{"compound": "Ga dangling bond (backed by two As and one O) with Si in place of the Ga near the interface of Al2O3 on cation-terminated In0.5Ga0.5As(001)", "system": "0.4 Å from interface 1 into the In0.5Ga0.5As, whose upper (001) face is cation-terminated and abuts Al2O3", "method": "HSE06", "remark": "one site in one model; one charge is only metastable; this method missed its lab check", "energy of the 0/-1 transition level relative to the valence-band edge of In0.5Ga0.5As [eV]": 2.50}